Simulation summary

formula & symmetry & case & method & remark & result \\
\hline
CrScC2 & P4/nmm, tetragonal & - & WC & - & density of electronic states g(E) within roughly 0.2 eV on either side of the Fermi level 0.545 states/eV per atom \\
germanium disulphide & P6_3/mmc, hexagonal & - & rev-vdW-DF2 & - & density of electronic states g(E) within roughly 0.2 eV on either side of the Fermi level 0.405 states/eV per atom; energy relative to the P3121 phase 318.4 meV per atom \\
CSi7 & P-4m2, tetragonal & - & r2SCAN & - & density of electronic states g(E) within roughly 0.2 eV on either side of the Fermi level 0.025 states/eV per atom \\
Ni5Fe & Pmmm, orthorhombic & - & LDA & - & density of electronic states g(E) within roughly 0.2 eV on either side of the Fermi level 1.179 states/eV per atom; spin polarisation of the electronic states near the Fermi level -69.13 %; largest local magnetic moment (spin contribution) 2.631 μ_B \\
IrCoNb2 & Pmn2_1, orthorhombic & (010) in-plane biaxial strain of -3% & r2SCAN & - & density of electronic states g(E) within roughly 0.2 eV on either side of the Fermi level 0.651 states/eV per atom; energy relative to the unstrained structure 0.626 meV per atom; mean in-plane stress σ∥ (positive = tensile) -0.141 GPa \\
AgZnBi & C2/m & +2.4% biaxial strain in the (010) plane & HISS & - & density of electronic states g(E) within roughly 0.2 eV on either side of the Fermi level 0.205 states/eV per atom; energy relative to the unstrained structure 2.525 meV per atom; mean in-plane stress σ∥ (positive = tensile) 0.780 GPa \\
Sn4Pd2Ni & Cm, monoclinic & (010) in-plane biaxial strain of -1.5% & r2SCAN & - & density of electronic states g(E) within roughly 0.2 eV on either side of the Fermi level 0.367 states/eV per atom; energy relative to the unstrained structure 3.998 meV per atom; mean in-plane stress σ∥ (positive = tensile) -2.239 GPa \\
InCuCoSb & P2/m, monoclinic & uniaxial strain ∥ [010]: +0.8% & mBEEF & - & density of electronic states g(E) within roughly 0.2 eV on either side of the Fermi level 0.467 states/eV per atom \\
Cu2AlRh & Pmm2, orthorhombic & - & r2SCAN & - & density of electronic states g(E) within roughly 0.2 eV on either side of the Fermi level 0.384 states/eV per atom \\
AlNi5 & P4/mmm, tetragonal & - & HSE06 & doubtful: the cell isn't fully relaxed & density of electronic states g(E) within roughly 0.2 eV on either side of the Fermi level 0.298 states/eV per atom; spin polarisation of the electronic states near the Fermi level -18.66 %; largest local magnetic moment (spin contribution) 0.882 μ_B \\
NiTa2TiSi4 & Pmm2, orthorhombic & - & BEEF-vdW & - & density of electronic states g(E) within roughly 0.2 eV on either side of the Fermi level 0.655 states/eV per atom \\
fluorite-type Sn2Pt & Fm-3m, cubic & (111) in-plane biaxial strain of +1.5% & PBEsol & - & density of electronic states g(E) within roughly 0.2 eV on either side of the Fermi level 0.362 states/eV per atom; Fermi velocity averaged over the Fermi surface 8.574 10⁵ m/s; energy relative to the unstrained structure 4.387 meV per atom; mean in-plane stress σ∥ (positive = tensile) 2.102 GPa \\
Ga4AsTe3 & Cmmm, orthorhombic & - & HSE06 & - & density of electronic states g(E) within roughly 0.2 eV on either side of the Fermi level 0.245 states/eV per atom \\
Pt3PdCo4 & P-6m2, hexagonal & fixed Co4Ni3Pd cell & rSCAN & - & density of electronic states g(E) within roughly 0.2 eV on either side of the Fermi level 0.723 states/eV per atom; spin polarisation of the electronic states near the Fermi level -62.56 %; largest local magnetic moment (spin contribution) 1.907 μ_B \\
Al5Co2Ti & I4/mmm, tetragonal & - & HSE06 & - & density of electronic states g(E) within roughly 0.2 eV on either side of the Fermi level 0.265 states/eV per atom; Voigt–Reuss–Hill shear modulus 106.3 GPa; Young's modulus (Voigt–Reuss–Hill average) 255.0 GPa; elastic constant C11 270.1 GPa; elastic constant C12 92.12 GPa; elastic constant C13 80.39 GPa \\
AgCu3Au3In & P-6m2 & at 9 GPa & WC & - & density of electronic states g(E) within roughly 0.2 eV on either side of the Fermi level 0.231 states/eV per atom \\